Q: What does DFT (r2SCAN) give for NaHfO(AsO<sub>4</sub>) (space group C2/c)?
A: The effective mass of electrons is 0.51 mₑ.

Task: estimate the hybrid DFT (HSE06) result for La<sub>3</sub>CeO<sub>4</sub>Se<sub>3</sub> (space group Amm2).
Answer: theoretical E<sub>gap</sub> 1.90 eV